DFT results

r²SCAN+rVV10 predicts that a shorted metal-ferroelectric-metal structure of Pca2_1 HfO$_2$(001) with Mo(110) as top and bottom electrodes (8 cation planes thick, bcc Mo strained to fit the film, abrupt single-domain model, polarization counted from cubic fluorite, with 1/2 O added and 1/2 H added for each outermost cation at its top interface) (remark: not checked against measurements) has a ΔΦ$_{Bn}$ (mean of top and bottom interfaces, up minus down polarization) of -0.37 eV, an energy asymmetry between the polar states, E(P$_{up}$) − E(P$_{down}$) of -0.01 J/m² and a V$_{top}$ for equally stable P↑ and P↓ states (first order) of 0.01 V.